Computed values

compound & space group & system & observed & theory & static permittivity \\
\hline
Ca2CdO3 (calcium cadmium oxide) & P-3m1, #164 & in the Ca2MgO3 lattice & - & DFT-LDA & 11.9 \\
ZnKSH & R-3m, #166 & - & - & DFT (PBEsol) & 8.0 \\
KTaF6 (potassium tantalum fluoride) & R-3, #148 & in the TlTaF6 lattice & - & DFT (PBEsol) & 4.6 \\
Fr2PtH2 & I4/mmm & - & - & DFT (PBEsol) & 11.7 \\
Na4GaCl5 (sodium gallium chloride) & C2/m, #12 & - & - & DFT (r2SCAN) & 10.9 \\
Cs2BaCd2Se4 & C2/m & +3.6% uniaxial strain along [100] & - & DFT (r2SCAN) & 10.4 \\
In2TaNbO8 (indium tantalum niobium oxide) & P2, #3 & +1.5% isotropic strain within the (010) plane & - & DFT (PBEsol) & 20.6 \\
SrMoO4 & C2/c & on the lattice of HgMoO4 & unstrained SrMoO4 (I41/a): static permittivity 9.49 (ceramic, microwave frequency) & DFT (PBEsol) & 21.8 \\
InGa3S4Te2 & Cm & - & - & DFT (PBEsol) & 9.7 \\
VK3S2Se2 & Cmm2, #35 & - & - & DFT (PBEsol) & 3.0 \\
Mg2CdSe3 (magnesium cadmium selenide) & Cc, #9 & - & - & DFT (r2SCAN) & 7.6 \\
HfGe2SiO8 & I-4m2, #119 & - & - & DFT (PBEsol) & 23.2 \\
w-BN & P63mc & +2.25% shear strain between [1-100] and [11-20] & unstrained BN (phase not stated): static permittivity 7.1 (298 K, from infrared measurement) & DFT (PBEsol) & 6.8 \\
K2NaI3 (potassium sodium iodide) & Immm, #71 & - & - & DFT (PBEsol) & 7.8 \\
Al2PAs & P3m1 & +3% uniaxial strain along [0001], other dimensions held & - & DFT (PBEsol) & 11.3 \\
B3 BeSe & - & under an applied pressure of 10 GPa & - & PBEsol+D3(BJ) & 7.3 \\